At the DFT-r2SCAN level, MoNiSi (space group P-62m) shows a formation energy from the elements of -0.46 eV/atom.

According to r2SCAN+U, Cs$_{13}$Fe$_4$O$_{17}$ (space group I4) has a net magnetization of 0.32 μB per atom.